Q: What does LDA give for AlB2P3 in P3m1 (remark: doubtful: it includes the strain energy of another functional's geometry)?
A: The formation energy per atom is 0.11 eV per atom.

Task: estimate the MACE-MPA-0 (machine-learned potential) result for BaSc₂ZrO₆ in No. 14.
Answer: formation energy per atom -3.32 eV per atom

Q: What does PBEsol give for HfV₄C₃ in No. 194?
A: The formation energy per atom is -0.45 eV per atom.

Task: estimate the SevenNet-l3i5 (machine-learned potential) result for BaCaAs in No. 139.
Answer: formation energy per atom -0.79 eV per atom

Task: estimate the PBEsol result for Mg5Cd3Te8 in P222.
Answer: formation energy per atom -0.65 eV per atom

Task: estimate the r2SCAN result for Ga2NbSbO8 in Cm.
Answer: formation energy per atom -2.11 eV per atom

Task: estimate the PBEsol result for BiBa₂NbO₆ in No. 123.
Answer: formation energy per atom -2.51 eV per atom

Q: What does WC give for PdNi in No. 166 (remark: doubtful: it includes the strain energy of another functional's geometry)?
A: The formation energy per atom is 0.09 eV per atom.

Q: What does PET-OMAD-S (machine-learned potential) give for In2GaAlAs4 in I-4?
A: The formation energy per atom is -0.28 eV per atom.

Task: estimate the r²SCAN+rVV10 result for Cd2Sb2Te5 in P-3m1 (remark: doubtful: it includes the strain energy of another functional's geometry).
Answer: formation energy per atom -0.25 eV per atom

Q: What does PBEsol give for Sr6SiN2S in P4/mmm?
A: The formation energy per atom is -0.81 eV per atom.

Task: estimate the PBE+U result for Rb₂TaVO₆ in No. 12.
Answer: formation energy per atom -2.65 eV per atom

Task: estimate the PET-MAD-S 1.6 (machine-learned potential) result for AuB₃Sb₃ in No. 6.
Answer: formation energy per atom 0.61 eV per atom

Q: What does revPBE give for hexagonal zirconium ruthenium phosphide?
A: The formation energy per atom is -1.10 eV per atom.

Task: estimate the PET-OMat-S (machine-learned potential) result for PtNi3Ge2Si2 in Pm.
Answer: formation energy per atom -0.42 eV per atom

Task: estimate the r2SCAN result for Zn₂VAsO₇ in No. 12 (C2/m order with 0% unlike pairs) (remark: doubtful: it includes the strain energy of another functional's geometry).
Answer: formation energy per atom -1.87 eV per atom